DFT results

HSE06 ΔSCF on r2SCAN geometries predicts that an In atom (neighbours O at 2.06, 2.10, 2.14, 2.17 and 2.50 Å; nearest metal In at 3.15 Å; 2.62 Å from the defect) at interstitial H (charge +1; as a hydroxyl; nearest metals Zn at 2.4 Å, In at 2.6 Å, In at 2.7 Å, In at 3.0 Å and In at 3.1 Å) in amorphous In-Zn oxide (In:Zn = 5:1) (remark: not checked against measurements; a learned potential made the glass; without the cell's charged background, about 0.2 eV higher per unit of positive charge) has an In 3d chemical shift in binding energy, referenced to the average of all In sites in the defect-free film of 0.22 eV.

r2SCAN ΔSCF gives an In atom (neighbours O at 2.20, 2.22, 2.29, 2.31 and 2.38 Å; H at 1.90 Å; nearest metal Ga at 3.31 Å; 1.9 Å from the defect) at an O vacancy holding one H (charge +1; as H on metal; the missing O was bonded to 4 In; nearest metals In at 2.2 Å, In at 2.2 Å, In at 2.4 Å, In at 2.6 Å and In at 3.6 Å) in amorphous ternary oxide containing indium and gallium in a mole ratio of 2 to 1 (remark: not checked against measurements; a learned potential made the glass; without the cell's charged background, about 0.2 eV higher per unit of positive charge) an In 3d chemical shift in binding energy, referenced to the average of all In sites in the defect-free film of 0.52 eV.

LAK ΔSCF on r2SCAN geometries predicts that an In atom (with a share of the trapped electrons; neighbours O at 2.16, 2.22, 2.22 and 2.29 Å; nearest metal Zn at 3.01 Å; 1.89 Å from the defect) at an O vacancy (charge 0; the missing O was bonded to 3 In and 1 Zn; nearest metals In at 1.9 Å, Zn at 1.9 Å, In at 2.1 Å, In at 3.2 Å and Zn at 3.5 Å) in a-InGaZnO (In:Ga:Zn = 3:2:1) (remark: not checked against measurements; a learned potential made the glass; it may ionize in a larger cell) has an In 3d chemical shift in binding energy, referenced to the average of all In sites in the defect-free film of -0.59 eV.

r2SCAN ΔSCF gives an In atom (with a share of the trapped electrons; neighbours O at 2.07, 2.08 and 2.32 Å; nearest metal In at 2.79 Å; 3.04 Å from the defect) at interstitial H (charge -1; as a hydroxyl; nearest metals Zn at 2.3 Å, Zn at 2.4 Å, In at 2.8 Å, Zn at 3.0 Å and In at 3.0 Å) in amorphous ternary oxide containing indium and zinc in a mole ratio of 1 to 2 (remark: not checked against measurements; a learned potential made the glass; it may ionize in a larger cell; metals trap two of the electrons, and in HSE06 such forms are almost never as stable as charge +1; without the cell's charged background, about 0.2 eV higher per unit of positive charge) an In 3d chemical shift in binding energy, referenced to the average of all In sites in the defect-free film of -0.24 eV.